Simulation summary

CPb3 (space group P3m1, #156) by WC => formation energy 0.84 eV per atom
NbWTa2Si4 (space group Pmm2) by r2SCAN => formation energy -0.21 eV per atom
Ga2BSb3 (space group Imm2) by LDA (remark: doubtful: it includes the strain energy of another functional's geometry) => formation energy 0.12 eV per atom
AlB2-type ZrB2 (space group P6/mmm, #191) by r2SCAN => formation energy -1.07 eV per atom [observed: formation enthalpy = -76 kcal/mol]
AgAuICl (space group Cm) by PBEsol => formation energy -0.23 eV per atom
BeCd2Te3 (space group Cc, #9) by PET-OMat-S (machine-learned potential) => formation energy -0.41 eV per atom
Bi2SbAsSe2Te4 (space group Pm, #6) by PET-OMAD-S+D3(BJ) (machine-learned potential) => formation energy -0.20 eV per atom
Ru3ZnSiGe (space group I4/mmm, #139) by vdW-DF-cx (remark: doubtful: it includes the strain energy of another functional's geometry) => formation energy -0.30 eV per atom
ZrAgGe2 (space group P4/nmm, #129) by PBEsol => formation energy -0.47 eV per atom
K2LiBi (space group Cmcm, #63) by WC => formation energy -0.44 eV per atom
SrYScTe4 (space group P2/m) by HSE06 => formation energy -1.68 eV per atom
LaTaAs (space group P4/nmm, #129) by PBEsol => formation energy -0.76 eV per atom